Calculated properties

[GGA-PBEsol] Hg4ZnCd5S6Te4 (space group Cm, No. 8): atomic volume = 28 Å³ per atom
[GGA-PBEsol] Ta-Pt compound Ta8Pt (space group Fmmm, No. 69): atomic volume = 17 Å³ per atom
[HSE] Cs2CaCl2I2 (space group I4/mmm, No. 139), Br_I, 1 out of 10: substitution energy = -0.5 eV
[r2SCAN+rVV10] Mo2RhNi (space group I4/mmm), (100) surface, 7.5 Å film: density of states within about 0.2 eV of the Fermi energy = 0.874 states/eV per atom
[GGA-PBEsol] K5AuCl4 (potassium gold chloride) (space group C2/m, No. 12): calculated direct gap E_g,dir = 3.406 eV
[HSE] VRuMo2O10 (vanadium ruthenium molybdenum oxide) (space group P4, No. 75), neutral Vac_O (next to 1 V), 28-atom simulation cell (remark: doubtful): near-E_F spin polarization = 79.27 %, total magnetic moment per cell = 4 μB
[GGA-PBEsol] Y3MoO6 (yttrium molybdenum oxide) (space group R-3, No. 148), W_Mo (site 2 of 2), 1 out of 4: max. atomic spin moment m_s = 1.850 μB
[GGA-PBEsol] Ga5P4Sb (space group I-4): atomic volume = 22 Å³ per atom
[GGA-PBEsol] Ruddlesden-Popper Rb3Cd2Cl7(001), t_film = 13.1 Å: E_vac − E_CBM = 3.5 eV
[MVS] GaAlSeS (space group P-3m1, No. 164), neutral V_S, 32-atom simulation cell (remark: doubtful: the cell, or its vacuum, may be too small for this result): calculated maximum bandgap in the neighbourhood of the Fermi energy = 1.301 eV, calculated E_LUMO − E_HOMO = 1.301 eV
[LDA] Sc-Ag-Zn compound ScAg8Zn2 (space group C2/m, No. 12), (110)-oriented surface, t_film = 7.9 Å: work function Φ = 4.4 eV
[r2SCAN+rVV10] Ti5C4O(001) (space group Immm, No. 71), t_film = 7.6 Å: work function Φ = 3.6 eV
[r2SCAN+D3(BJ)-ATM] TaMoS3Se (space group P3m1, No. 156): density of states within about 0.4 eV of the Fermi energy = 0.341 states/eV per atom
[MS2] hexagonal TaB2: density of states within about 0.4 eV of the Fermi energy = 0.310 states/eV per atom
[GGA-PBEsol] Te3SeO8 (space group C2, No. 5) (remark: doubtful): m_e* = 0.92 m_e
[HSE] B4P2AsSb (space group P-4m2, No. 115), neutral B_P, 32-atom host supercell, chemical potentials taken from the elemental phases (remark: doubtful: it includes the strain energy of another functional's geometry): formation energy = 3.5 eV
[HSE] Fe-Sn compound Fe3Sn4 (space group C2/m, No. 12): density of states within about 0.4 eV of the Fermi energy = 0.309 states/eV per atom, max. atomic spin moment m_s = 2.806 μB
[LDA] In2Al3PAs4 (space group P1, No. 1), neutral P_In (next to 4 As), 30-atom simulation cell: calculated E_LUMO − E_HOMO = 0.382 eV
[optPBE-vdW] MnV2S6 (manganese vanadium sulfide) (space group C2/m, No. 12), nanosheet, number of layers: 2 (remark: doubtful): density of states within about 0.2 eV of the Fermi energy = 0.391 states/eV per atom, near-E_F spin polarization = -44.87 %, max. atomic spin moment m_s = 1.872 μB
[PET-OMat-S (machine-learned potential)] HgZn2S2Te (space group P3m1, No. 156), neutral S_Hg, 24-atom host supercell, chemical potentials taken from the elemental phases: formation energy = 2.0 eV
[HSE] Sc-Rh-Zn-Sn compound Sc2Rh4ZnSn (space group R-3m, No. 166), (10-10)-oriented surface, t_film = 3.8 Å (remark: doubtful: it includes the strain energy of another functional's geometry): γ_surf = 1.9 J/m2
[r²SCAN] Hf-Al-Sn compound Hf5AlSn2 (space group C2/c, No. 15): a = 12.34 Å, lattice constant b = 11.03 Å, unit-cell edge length c = 5.516 Å
[GGA-PBEsol] Hf3Ti5N8 (space group R-3m), Zr substituting for Hf (site 1 of 2), 11.1% Zr: density of states within about 0.4 eV of the Fermi energy = 0.373 states/eV per atom
[GGA-PBEsol] CuCoS2 (copper cobalt sulfide) (space group P2_1/m, No. 11): Debye temperature Θ_D from the average sound velocity = 349.8 K